Simulation summary

Crystal, System, Theory, Remark, Change in adsorption energy from the clean surface (positive if weaker) [eV]
Mo(CH2CHCH2)Cp(CO)2 adsorbed on Mo(110) precovered with 11.4 H per nm², simulation cell of 1.75 nm² in the surface plane, RPBE//rev-vdW-DF2, the same calculation in rev-vdW-DF2 missed its lab check on clean surfaces; an adsorbed state may be short-lived; it may split as it lands, 2.01